DFT-HSE06 predicts that C2CoPu in Amm2 has a theoretical energy band gap of 0.00 eV.

DFT-r2SCAN predicts that the ordered Hf0.5Ti1.5CAs(11-20) surface in P3m1 (6.4 Å thick layer) has an average nearest-neighbor distance ⟨dNN⟩ of 2.189 Å, a z_max − z_min of the slab's atomic positions of 5.598 Å and a minimum interatomic distance of 2.036 Å.

DFT-PBEsol gives GaLa3 in P63/mmc a N(E) within ~0.4 eV of EF of 1.092 states/eV per atom.

PBEsol+DMFT predicts that the AlLa2Ru2(100) surface in Immm (4.0 Å thick layer) has a largest local d moment surviving at long times in the paramagnet of 0.128 Bohr magnetons, a largest instantaneous d-shell magnetic moment of 1.467 Bohr magnetons and a m*/m_band of 1.105.

r²SCAN+SOC predicts that the L12 AgPt3(311) surface (7.1 Å thick layer) has an E_surf of 1.79 J/m².

DFT-PBEsol gives the Se3Sn2Sr(110) surface in Pmc21 (11.3 Å thick layer) an E_vac − E_VBM of 4.11 eV.

vdW-DF-cx predicts that the CuInSn(101) surface in P42/mmc (7.3 Å thick layer) has a N(E) within ~0.2 eV of EF of 0.392 states/eV per atom.

DFT-HSE06 predicts that Al_Fe in cubic perovskite BaFeO3 (sublattice concentration 1/7) has a N(E) within ~0.4 eV of EF of 0.156 states/eV per atom, a spin polarization P close to the Fermi level of 8.49 %, a M_tot per cell of 23 Bohr magnetons and a highest spin magnetic moment among all atomic sites of 3.458 Bohr magnetons.